Computed values

Q: What does PW91 give for Au9Ag2CuIn3 [No. 156]?
A: The DOS within ~0.4 eV of E_F is 0.326 states/eV per atom.

Task: estimate the WC result for TaPt3Se8 [No. 10] (under biaxial strain of +2.4% in the (100) plane) (remark: doubtful: the average over energy may be far from the value at the Fermi level itself, and can even change the other way).
Answer: DOS within ~0.4 eV of E_F 0.389 states/eV per atom

Q: What does DFT-r2SCAN give for Ti5SnN6 [C2/m] (+1.5% biaxial strain in the (001) plane)?
A: The DOS within ~0.4 eV of E_F is 0.484 states/eV per atom.

Q: What does DFT-PBEsol give for Ba2Zr2Ni3O8 [No. 139]?
A: The DOS within ~0.4 eV of E_F is 0.504 states/eV per atom, the spin polarization P close to the Fermi level is -3.21 % and the max. atomic spin moment m_s is 0.175 μ_B.